At the r2SCAN+rVV10 level, a neutral lanthanum vacancy defect (VLa) in lanthanum silver antimonide (LaAgSb2) (space group No. 129) (lanthanum chemical potential at its upper limit) shows an E_f of 5.48 eV.
At the r²SCAN level, a neutral Rh vacancy in RhSnS (space group Pbca) (Rh-rich) shows an E_f of 2.85 eV.